{"formula": "W3Ge2Si4", "sg": "C2/m", "case": "(010) surface, 4.6 Å film", "xc": "PBE", "remark": "doubtful: it includes the strain energy of another functional's geometry", "surface energy per unit area [J m⁻²]": 1.9}
{"formula": "Fe₅Ni", "sg": "Cmmm, No. 65", "case": "(010) face, 3.9 Å slab", "xc": "PBE", "remark": "doubtful: it includes the strain energy of another functional's geometry", "surface energy per unit area [J m⁻²]": 2.5}
{"formula": "GeSiC", "sg": "P3m1, No. 156", "case": "(112̄0) face, 6.7 Å slab", "xc": "PBEsol", "remark": "doubtful: it includes the strain energy of another functional's geometry", "surface energy per unit area [J m⁻²]": 1.1}
{"formula": "MnSb", "sg": "P6₃/mmc, No. 194", "case": "(112̄0) face, 8.0 Å slab", "xc": "PBEsol", "surface energy per unit area [J m⁻²]": 1.2}
{"formula": "B2 KCl", "sg": "Pm-3m", "case": "(110) surface, 13.6 Å film", "xc": "PBE+D4", "surface energy per unit area [J m⁻²]": 0.3, "experimental value": "KCl (Fm-3m): mean surface energy = 0.11 J/m² (298 K)"}
{"formula": "gamma′-TiNi₃", "case": "(111) face, 8.2 Å slab", "xc": "PBEsol", "surface energy per unit area [J m⁻²]": 2.4}
{"formula": "rhombohedral GeSe", "case": "(112̄0) face, 9.8 Å slab", "xc": "LDA", "remark": "doubtful: it includes the strain energy of another functional's geometry", "surface energy per unit area [J m⁻²]": 0.5}
{"formula": "AgAl₃", "sg": "R3̄m, No. 166", "case": "(010) face, 5.8 Å slab", "xc": "r²SCAN", "remark": "doubtful: it includes the strain energy of another functional's geometry", "surface energy per unit area [J m⁻²]": 1.0}
{"formula": "TiO₂(B)", "case": "(001) face, 18.8 Å slab", "xc": "PBE", "remark": "doubtful: it includes the strain energy of another functional's geometry", "surface energy per unit area [J m⁻²]": 0.4, "experimental value": "TiO2 (rutile, P42/mnm): mean surface energy = 2.2 J/m² (anhydrous surface)"}
{"formula": "CuPt-ordered InGaAs2", "sg": "R3m", "case": "(11-20) surface, 6.2 Å film", "xc": "r2SCAN+D4", "remark": "doubtful: it includes the strain energy of another functional's geometry", "surface energy per unit area [J m⁻²]": 0.7}
{"formula": "B2 ScRu", "sg": "Pm3̄m, No. 221", "case": "(110) face, 9.0 Å slab", "xc": "PET-OMAD-S (machine-learned potential)", "surface energy per unit area [J m⁻²]": 2.0}
{"formula": "TiCrC2", "sg": "R-3m", "case": "(11-20) surface, 4.4 Å film", "xc": "PBEsol", "remark": "doubtful", "surface energy per unit area [J m⁻²]": 3.3}